First-principles data

Formula & Symmetry & System & Method & Remark & Result \\
\hline
CuAu-ordered Ga2AsSb & P-4m2 & neutral Ga-on-Sb antisite, under +2.4% of biaxial strain in the (001) plane, 32-atom cell & PBEsol & - & average nearest-neighbor outward relaxation at the defect site -0.165 Å; largest atomic shift in the host crystal 0.170 Å \\
C2 Si1 Ta1 & P3m1 & neutral antisite C on the Si sublattice (C$_{\mathrm{Si}}$) (site 1 of 2), (0001) biaxial strain ε = +1.5% (indexed on the ordered crystal's axes), 32 atoms per cell & PBE & - & average nearest-neighbor outward relaxation at the defect site -0.209 Å; largest atomic shift in the host crystal 0.224 Å \\
WMoS2Se2 & P-6m2 & neutral Se-on-S antisite, 24-atom cell & PBE+D3(BJ) & - & average nearest-neighbor outward relaxation at the defect site 0.025 Å; largest atomic shift in the host crystal 0.026 Å \\
Au1 Ga1 Ge1 Se4 & I$\bar{4}$ & neutral vacancy on the Se sublattice (V$_{\mathrm{Se}}$), calculated in a cell of 35 atoms & PBE & - & average nearest-neighbor outward relaxation at the defect site 0.428 Å; largest atomic shift in the host crystal 1.179 Å \\
Pb$_3$ZrTi$_2$O$_9$ (lead zirconium titanium oxide) & P4mm & neutral vacancy on the Ti sublattice (V$_{\mathrm{Ti}}$) (site 2 of 2), calculated in a cell of 30 atoms & PBE & doubtful: the result may have an error that comes from the set-up or the analysis & average nearest-neighbor outward relaxation at the defect site 0.774 Å \\
HfAl$_3$ (hafnium trialuminide) & C2/m & neutral vacancy on the Al sublattice (V$_{\mathrm{Al}}$) (site 2 of 3), calculated in a cell of 32 atoms & r²SCAN & - & average nearest-neighbor outward relaxation at the defect site -0.023 Å; largest atomic shift in the host crystal 0.052 Å \\
Al4As3Sb & Pmm2 & neutral As-on-Sb antisite, 32-atom cell & r²SCAN & - & average nearest-neighbor outward relaxation at the defect site -0.144 Å; largest atomic shift in the host crystal 0.146 Å \\
GaAl$_5$Sb$_6$ (gallium aluminum antimonide) & Pm & neutral vacancy on the Sb sublattice (V$_{\mathrm{Sb}}$) (site 5 of 6), calculated in a cell of 24 atoms & PBEsol & - & average nearest-neighbor outward relaxation at the defect site -0.243 Å; largest atomic shift in the host crystal 0.776 Å \\
intermetallic AgCu$_2$Al & P3m1 & neutral vacancy on the Ag sublattice (V$_{\mathrm{Ag}}$), calculated in a cell of 36 atoms & PBE & - & average nearest-neighbor outward relaxation at the defect site -0.045 Å; largest atomic shift in the host crystal 0.062 Å \\
Mg2CdZnO4 & P3m1 & neutral Cd vacancy, 32-atom cell & PBEsol & - & average nearest-neighbor outward relaxation at the defect site 0.086 Å; largest atomic shift in the host crystal 0.292 Å \\
Hf3 S3 Se7 Zr2 & P3m1 & neutral vacancy on the Se sublattice (V$_{\mathrm{Se}}$) (site 2 of 7), calculated in a cell of 45 atoms & r2SCAN+D3(BJ) & - & average nearest-neighbor outward relaxation at the defect site 0.303 Å; largest atomic shift in the host crystal 0.327 Å \\
TiVO$_4$ (titanium vanadium oxide) & Cmmm & neutral vacancy on the vanadium sublattice (v$_{\mathrm{V}}$), calculated in a cell of 24 atoms & PBEsol & - & average nearest-neighbor outward relaxation at the defect site 0.153 Å; largest atomic shift in the host crystal 0.225 Å \\